First-principles data

| Compound | Symmetry | Case | Theory | Remark | Result |
|---|---|---|---|---|---|
| tetragonal W2SO5 | P4mm | - | r2SCAN meta-GGA | doubtful | c-axis length 5.311 Å |
| rhombohedral Na2TaBiO6 | R3 | Pb_{Na} (site 2 of 2), on 1 of 8 sublattice sites | r2SCAN meta-GGA | doubtful | c-axis length 13.94 Å |
| tetragonal GeTe2 | P4_12_12 | - | HSE06 hybrid DFT | doubtful: two programs disagree under PBEsol | c-axis length 9.492 Å |
| tetragonal SrCu2SiS4 | I-42m | Bi_{Si}, on 1 of 4 sublattice sites | r2SCAN meta-GGA | doubtful | c-axis length 8.755 Å |
| monoclinic La2PdAl2 | C2/m | Ga_{Al} (4-fold site), on 1 of 12 sublattice sites | r2SCAN meta-GGA | doubtful: two programs disagree under PBEsol | c-axis length 10.38 Å |
| scheelite-type SrMoO4 | - | Er_{Mo}, on 1 of 4 sublattice sites | DFT (PBEsol) | - | c-axis length 11.75 Å; mean distance between the dopant and its 4 nearest neighbours 2.030 Å; lattice volume change on a per-atom basis 1.643 % |
| tetragonal RhNiAl2 | P4/mmm | - | r2SCAN meta-GGA | doubtful | c-axis length 9.214 Å |
| trigonal Se | P3_121 | Ge_{Se}, 11.1% Ge doping | r2SCAN+rVV10 | - | c-axis length 5.121 Å; mean distance between the dopant and its 2 nearest neighbours 2.510 Å; lattice volume change on a per-atom basis -8.393 % |
| tetragonal VMoO5 | P4/n | Fe_{V}, on 1 of 4 sublattice sites | r2SCAN+rVV10 | doubtful | c-axis length 4.133 Å; lattice volume change on a per-atom basis 0.645 % |
| chalcopyrite AgGaSe2 | I-42d | Te substituting for Ga, 25% Te | HSE06 hybrid DFT | - | c-axis length 11.83 Å; mean distance between the dopant and its 4 nearest neighbours 2.782 Å; lattice volume change on a per-atom basis 5.336 % |
| tetragonal TaP | I4_1md | Te_{P}, on 1 of 18 sublattice sites | r2SCAN meta-GGA | doubtful: the k-mesh, or the interpolation on it, may be too coarse | c-axis length 11.48 Å |
| trigonal Zr2Sn2S3Se5 | P3m1 | Te_{Se} (site 2 of 5), on 1 of 20 sublattice sites | r2SCAN+rVV10 | doubtful | c-axis length 24.47 Å |
| C14 YOs2 | - | Ca_{Y}, 25% Ca doping | r2SCAN meta-GGA | doubtful | c-axis length 8.897 Å |
| tetragonal TaAs | I4_1md | Nb_{As}, on 1 of 18 sublattice sites | r2SCAN meta-GGA | - | c-axis length 11.55 Å; mean distance between the dopant and its 6 nearest neighbours 2.692 Å; lattice volume change on a per-atom basis 0.640 % |
| tetragonal La3O4At | P4/mmm | Se_{O}, on 1 of 16 sublattice sites | r2SCAN meta-GGA | - | c-axis length 10.04 Å; mean distance between the dopant and its 4 nearest neighbours 2.781 Å; lattice volume change on a per-atom basis 4.584 % |
| hexagonal HgZnTe2 | P6_3mc | Ga_{Zn}, on 1 of 8 sublattice sites | r2SCAN meta-GGA | doubtful: two programs disagree under PBEsol | c-axis length 14.71 Å; mean distance between the dopant and its 4 nearest neighbours 2.780 Å |
| rhombohedral FeTlO3 | R-3 | - | r2SCAN meta-GGA | not the ground state; doubtful | c-axis length 20.88 Å |
| CsH5P2O8 | P-1 | - | HSE06 hybrid DFT | doubtful: two programs disagree under PBEsol | c-axis length 8.395 Å |
| hexagonal CuIn | P6_3/mmc | Ge_{In}, on 1 of 12 sublattice sites | r2SCAN meta-GGA | doubtful: the cells may differ in a second way, such as a distortion that only some of them made, so their differences needn't come from the stated change | c-axis length 4.134 Å; lattice volume change on a per-atom basis -1.774 % |
| Ti7Nb3Ga3Sb3 | P-62m | Pb substituting for Sb, 1 in 6 | r2SCAN meta-GGA | - | c-axis length 5.287 Å; mean distance between the dopant and its 11 nearest neighbours 2.923 Å; lattice volume change on a per-atom basis 0.292 % |
| AgAlO2 | P63/mmc | V substituting for Al, 1 in 8 | r2SCAN meta-GGA | doubtful | c-axis length 12.27 Å |
| Zn2SiO4 phase II | - | Pt_{Zn}, on 1 of 8 sublattice sites | HSE06 hybrid DFT | - | c-axis length 6.485 Å; mean distance between the dopant and its 4 nearest neighbours 2.175 Å; lattice volume change on a per-atom basis 1.057 % |
| trigonal Pt2Si | P31m | Ru_{Pt} (11-fold site), on 1 of 18 sublattice sites | DFT (PBEsol) | - | c-axis length 3.633 Å; mean distance between the dopant and its 11 nearest neighbours 2.756 Å; lattice volume change on a per-atom basis 0.672 % |
| rhombohedral CaMo6S8 | R-3 | Te_{S} (next to 1 Ca and 3 Mo), on 1 of 16 sublattice sites | r2SCAN meta-GGA | - | c-axis length 11.08 Å; mean distance between the dopant and its 4 nearest neighbours 2.830 Å; lattice volume change on a per-atom basis 6.004 % |